Calculated properties

Calculations on GaBN2 in P-6m2, #187 (1 GPa) with r2SCAN+D3(BJ) yield a mean electron effective mass of 0.57 m_e.